1. La12AlSi5 [Immm]: DFT-r2SCAN Re εr at 633 nm wavelength -2.5, dielectric loss factor ε″ at 633 nm wavelength 21
2. CoAu3(NH3)6(CN)6·2H2O [P-1]: r²SCAN+rVV10 electron effective mass at 2° from [011] 1.2 m_0, electron effective mass at 14° from [11−1] 14 m_0, effective electron mass at 24° to the a direction 19 m_0